With DFT (LDA), we obtain for rutile tin(IV) oxide (+1.6% biaxial strain in the (001) plane, other dimensions held) a softest optical mode frequency at q = 0 (negative if unstable) of 118.9 1/cm.
Calculations on Ti (P6/mmm) with EAM (force field) yield a softest optical mode frequency at q = 0 (negative if unstable) of -91.58 1/cm.
Calculations on h-BN (P63/mmc) (+0.75% biaxial strain in the (0001) plane) with DFT (LDA) yield a softest optical mode frequency at q = 0 (negative if unstable) of 43.13 1/cm.
Experimentally, unstrained BP (zincblende, F-43m) has an electronic permittivity of 8.6. With r²SCAN+D3(BJ)-ATM, we obtain for zinc-blende BP (F-43m) (+2.25% biaxial strain in the (001) plane) a softest optical mode frequency at q = 0 (negative if unstable) of 794.2 1/cm and a mean clamped-ion dielectric constant of 8.780.
With SevenNet-0 (machine-learned potential), we obtain for rhombohedral LaBiFe2O6 (#155) a softest optical mode frequency at q = 0 (negative if unstable) of -110.9 1/cm.
With MACE-MPA-0 (machine-learned potential), we obtain for BiRuO3 (R3c) a softest optical mode frequency at q = 0 (negative if unstable) of 89.62 1/cm.
With MEAM (force field), we obtain for B2 PdAl (Pm-3m) (+0.5% biaxial strain in the (110) plane) a softest optical mode frequency at q = 0 (negative if unstable) of 248.7 1/cm.
With DFT-r2SCAN, we obtain for YHF (F-43m) (at 12 GPa) a softest optical mode frequency at q = 0 (negative if unstable) of 365.1 1/cm.
Calculations on tetragonal lithium indate (#123) (at 10 GPa) with rev-vdW-DF2 yield a softest optical mode frequency at q = 0 (negative if unstable) of -394.1 1/cm.
With PET-MAD-S 1.6 (machine-learned potential), we obtain for cubic ScPb2SbS6 (#225) a softest optical mode frequency at q = 0 (negative if unstable) of -173.5 1/cm.
Calculations on orthorhombic TiPtSi (#62) (+1.6% biaxial strain in the (001) plane, other dimensions held) with DFT-PBE yield a softest optical mode frequency at q = 0 (negative if unstable) of 67.49 1/cm.
With SevenNet-l3i5 (machine-learned potential), we obtain for trigonal Ge3As4 (#159) a softest optical mode frequency at q = 0 (negative if unstable) of 36.87 1/cm.
With SevenNet-l3i5 (machine-learned potential), we obtain for hexagonal LiBaAs (#187) a softest optical mode frequency at q = 0 (negative if unstable) of 58.67 1/cm.
With SevenNet-l3i5 (machine-learned potential), we obtain for trigonal Pt2Au (#164) (on the lattice of Pt2Pd) a softest optical mode frequency at q = 0 (negative if unstable) of 62.04 1/cm.
Calculations on hexagonal ordered W0.5Mo0.5Te2 (#187) with optB88-vdW yield a softest optical mode frequency at q = 0 (negative if unstable) of 21.40 1/cm.
Calculations on rhombohedral CdZnSSe (#160) with Stillinger-Weber (force field) yield a softest optical mode frequency at q = 0 (negative if unstable) of 93.66 1/cm.
With DFT-r2SCAN, we obtain for SrAg2Si2 (I4/mmm) a softest optical mode frequency at q = 0 (negative if unstable) of 86.63 1/cm.
Calculations on wurtzite indium monoarsenide (#186) with DFT-PBE yield a softest optical mode frequency at q = 0 (negative if unstable) of 38.64 1/cm.
With r²SCAN+rVV10, we obtain for 1T-hafnium(IV) sulfide (#164) a softest optical mode frequency at q = 0 (negative if unstable) of 158.0 1/cm.
Calculations on WMo3N4 (P-6m2) with MACE-MPA-0 (machine-learned potential) yield a softest optical mode frequency at q = 0 (negative if unstable) of 102.9 1/cm.
Calculations on Hf2AgCd (P4mm) (+3% biaxial strain in the (001) plane, other dimensions held) with PET-OMAD-S (machine-learned potential) yield a softest optical mode frequency at q = 0 (negative if unstable) of 76.28 1/cm.
With DFT-r2SCAN, we obtain for cubic ordered InSb0.75P0.25 (#215) a softest optical mode frequency at q = 0 (negative if unstable) of 45.03 1/cm.
With PET-OMat-S (machine-learned potential), we obtain for hexagonal TaW2N3 (#187) a softest optical mode frequency at q = 0 (negative if unstable) of 77.19 1/cm.
With WC, we obtain for In2SbAs (P-4m2) a softest optical mode frequency at q = 0 (negative if unstable) of 33.55 1/cm.
Calculations on MoC2 (I4/mmm) with MACE-MPA-0 (machine-learned potential) yield a softest optical mode frequency at q = 0 (negative if unstable) of -130.5 1/cm.
Experimentally, MgS (B1, Fm-3m) has a refractive index of 2.271 (at 589 nm). Experimentally, MgS (rock-salt, Fm-3m) has an electronic permittivity of 5.11. Calculations on hexagonal magnesium monosulfide (#186) with DFT-PBE yield a softest optical mode frequency at q = 0 (negative if unstable) of 35.52 1/cm, a mean clamped-ion dielectric constant of 4.039, a long-wavelength index of refraction (isotropic average) of 2.010 and a birefringence Δn (ne − no) of 0.006.
With PET-OMat-S (machine-learned potential), we obtain for NbCo3 (Pm-3m) (on the lattice of NbIr3) a softest optical mode frequency at q = 0 (negative if unstable) of 111.3 1/cm.
Calculations on rhombohedral dibismuth tritelluride (#166) (+2.4% biaxial strain in the (0001) plane) with PBE+D3(BJ) yield a softest optical mode frequency at q = 0 (negative if unstable) of 41.89 1/cm.
Calculations on hexagonal-diamond Ge (P63/mmc) (-2.25% uniaxial strain along [11-20], other dimensions held) with DFT-PBE yield a softest optical mode frequency at q = 0 (negative if unstable) of 48.78 1/cm.
Calculations on rhombohedral Bi2Sb2S3Se3 (#160) with PBE+D3(BJ) yield a softest optical mode frequency at q = 0 (negative if unstable) of 21.49 1/cm.
With PET-OMat-S (machine-learned potential), we obtain for orthorhombic PdNiGeSi (#31) a softest optical mode frequency at q = 0 (negative if unstable) of 93.10 1/cm.
With PBE+D3(BJ), we obtain for trigonal Ga4TeSeS2 (#156) (-2% uniaxial strain along [1-100]) a softest optical mode frequency at q = 0 (negative if unstable) of 22.13 1/cm.